First-principles data

Sc6Rh7Al16 in Fm-3m by DFT-r2SCAN -> temperature coefficient of resistance (TCR) at room temperature 0.37 % per K, ρ(77 K) 15 micro-ohm cm, electrical resistivity ρ at room temperature of a 8 nm wire oriented along the most favourable of the three axes 130 micro-ohm cm, current-weighted MFP at room temperature 4.2 nm, τ_Drude (300 K) 11 fs, electronic contribution to the thermal conductivity at room temperature (Wiedemann–Franz law) 7.8 W/m·K
CaPtSi in P213 by PBEsol + spin-orbit coupling -> temperature coefficient of resistance (TCR) at room temperature 0.37 % per K, ρ(77 K) 5.7 micro-ohm cm, electrical resistivity ρ at room temperature of a 8 nm wire oriented along the most favourable of the three axes 63 micro-ohm cm, current-weighted MFP at room temperature 12 nm, τ_Drude (300 K) 21 fs, electronic contribution to the thermal conductivity at room temperature (Wiedemann–Franz law) 22 W/m·K
Sc2Pt in Pnma by DFT-r2SCAN -> temperature coefficient of resistance (TCR) at room temperature 0.36 % per K, ρ(77 K) 20 micro-ohm cm, electrical resistivity ρ at room temperature of a 8 nm wire oriented along the most favourable of the three axes 100 micro-ohm cm, current-weighted MFP at room temperature 2.0 nm, τ_Drude (300 K) 9.0 fs, electronic contribution to the thermal conductivity at room temperature (Wiedemann–Franz law) 6.4 W/m·K
ruthenium trioxide in P6322 by DFT-r2SCAN -> temperature coefficient of resistance (TCR) at room temperature 0.51 % per K, ρ(77 K) 1.7 micro-ohm cm, electrical resistivity ρ at room temperature of a 8 nm wire oriented along the most favourable of the three axes 38 micro-ohm cm, current-weighted MFP at room temperature 7.1 nm, τ_Drude (300 K) 22 fs, electronic contribution to the thermal conductivity at room temperature (Wiedemann–Franz law) 19 W/m·K